Crystal; Space group; Case; Method; Outward relaxation of surface Co atoms relative to the slab center [angstrom]
CoGa₄; Im3̄m, no. 229; (100) surface, top layer half a layer of Co, then 4 Ga; DFT (r2SCAN); -0.44